DFT results

LAK run on BiSc₄Te₃ (space group No. 65) finished: density of states within about 0.4 eV of the Fermi energy = 0.681 states/eV per atom
r2SCAN run on AgMgZn₂ (space group No. 139) finished: a = 4.038 Å, unit cell dimension c = 7.856 Å
r²SCAN+rVV10 run on FeC₆N₆H₈O₂ (space group No. 12), silicon replacing nitrogen (Si_N) (next to 2 C), 1 in 12 finished: computed widest gap in the density of states around EF = 0.609 eV, computed energy of the lowest unoccupied state relative to the highest occupied state = 0.080 eV
PBEsol run on SrMnZrN3, (110) film, about 9 Å thick (on the ordered crystal's own axes), with Pb for the outermost Sr (remark: doubtful) finished: ionization potential (IP) = 3.42 eV